First-principles data

r²SCAN with spin–orbit coupling predicts that p-type transport in molybdenum ditelluride (P-6m2) (remark: The undoped crystal's own electrons and holes change the coefficient by 10 μV/K or more up to 10¹⁹ per cm³ at 900 K, and the second set's often at heavier doping and lower temperature too. Those values hang on the gap, and on giving electrons and holes the same relaxation time. r2SCAN usually makes a gap too narrow. HSE06 gives these bands a gap of 1.17 eV) has a thermoelectric power (TEP) at 600 K with doping of 1e+18 per cubic centimetre of 681 μV/K, a thermoelectric power (TEP) at 600 K with doping of 1e+19 per cubic centimetre of 488 μV/K, a thermoelectric power (TEP) at 600 K with doping of 1e+20 per cubic centimetre of 294 μV/K and a thermoelectric power (TEP) at 600 K with doping of 1e+21 per cubic centimetre of 129 μV/K. r²SCAN+rVV10 predicts that the gold indium selenide AuInSe2 (I-42m) has a maximum phonon wavenumber of 246 1/cm, an ω_LO,max at Γ of 239 1/cm, a first moment of the normalized phonon density of states of 124 1/cm, a T_D derived from the average phonon frequency of 239 K, a largest frequency gap in the phonon band structure of 54 1/cm and a zero-point vibrational energy of 23.1 meV/atom. r²SCAN+rVV10 gives the cadmium zinc telluride Cd4ZnTe5 (R3m) (at 300 K) a heat-carrier mean free path (median) of 110 nm, a κ-weighted median phonon speed of 1.6 km s⁻¹ and a median phonon lifetime (heat-carrying modes) of 55 ps. r²SCAN+rVV10 gives the indium vanadium telluride In2VTe4 (P-3m1) a calculated band gap of 0.54 eV. r²SCAN with spin–orbit coupling predicts that the platinum indium arsenide Pt5InAs (P4/mmm) (remark: The undoped crystal's own electrons and holes change the coefficient by 10 μV/K or more up to 10²⁰ per cm³ at 300 K, up to 10²¹ at 600 K and up to 10²¹ at 900 K, and the second set's often at heavier doping and lower temperature too. Those values, of which some even have their sign reversed, hang on the overlap, and on giving electrons and holes the same relaxation time. r2SCAN can close a real gap. HSE06 gives these bands no gap) has a σ/τ (undoped, 300 K) of 170 ×10¹⁸ per Ω m s, a σ/τ (undoped, 600 K) of 170 ×10¹⁸ per Ω m s and a σ/τ (undoped, 900 K) of 180 ×10¹⁸ per Ω m s. HSE06 with spin–orbit coupling gives negative charge carriers (e⁻) in AlGaSeTe3Zn (P1) a thermoelectric power (TEP) at 900 K with doping of 1e+18 per cubic centimetre of -592 μV/K, a thermoelectric power (TEP) at 900 K with doping of 1e+19 per cubic centimetre of -396 μV/K, a thermoelectric power (TEP) at 900 K with doping of 1e+20 per cubic centimetre of -221 μV/K and a thermoelectric power (TEP) at 900 K with doping of 1e+21 per cubic centimetre of -102 μV/K. r²SCAN gives ErTaO4 (C2/c) (at 300 K) an ω at 50% κ_ph accumulation (100 nm grains) of 86 1/cm and an ω at 90% κ_ph accumulation (100 nm grains) of 365 1/cm. r²SCAN+U and HSE06 predicts that LiMoP2O7 (P21) has a maximum squared thickness-shear coupling factor of 0.6 %, a highest e_31,f under substrate clamping of 0.21 C/m² and a maximum harvesting FOM (e_31,f)²/(ε_0ε_r) of 0.93 GPa. r²SCAN gives yttrium tetraboride (P4/mbm) a thermal expansion coefficient along the a axis at room temperature of 5.0 10⁻⁶/K, a thermal expansion coefficient along the b axis at room temperature of 5.0 10⁻⁶/K and an α_c(300 K) of 6.5 10⁻⁶/K. Experiment gives it a linear thermal expansion coefficient of 7.6 10⁻⁶/K (UB4 type, in the basal plane, mean from 298 K to 773-973 K, X-ray diffraction) and a linear thermal expansion coefficient of 6.4 10⁻⁶/K (along c). r²SCAN+rVV10 gives NP3Sr6 (R-3) an averaged Sr self-IFC of 81 N/m, an averaged P self-IFC of 85 N/m and an averaged N self-IFC of 80 N/m. r²SCAN+U and HSE06 predicts that the cobalt iron fluoride CoFeF5 (Immm) has a ν of the strongest IR band of 558 1/cm, an intensity of the strongest IR band of 732 km/mol, a total IR intensity of 2474 km/mol and a highest longitudinal-optic (LO) polar mode frequency of 751 1/cm. HSE06 with spin–orbit coupling gives p-type transport in Al2S2Se (I41md) a peak τ-scaled power factor σS²/τ at room temperature of 13 ×10¹⁰ W/(m K² s), a peak τ-scaled power factor σS²/τ at 600 K of 16 ×10¹⁰ W/(m K² s) and a peak τ-scaled power factor σS²/τ at 900 K of 18 ×10¹⁰ W/(m K² s).